DFT results

SevenNet-l3i5+D3(BJ) (machine-learned potential) run on TiHf3Se8 in P1, #1 finished: formation enthalpy = -1.14 eV atom⁻¹
optB88-vdW run on Sn3HfSSe7 in P3m1, #156, Te_Se defect (site 4 of 7), 1/21 substitution finished: theoretical largest energy gap near the Fermi level = 0.433 eV, theoretical highest occupied to lowest unoccupied eigenvalue gap = 0.433 eV
r2SCAN+SOC run on AlB2-type TaB2 in P6/mmm finished: average DOS within approximately ±0.2 eV of the Fermi level = 0.324 states/eV per atom, mean carrier speed at the Fermi energy = 8.849 10⁵ m/s
PET-OMat-S (machine-learned potential) run on pentatantalum trisilicide in Fmmm, #69, Sb_Ta defect (4-fold site), 1/20 substitution finished: substitutional energy = 4.71 eV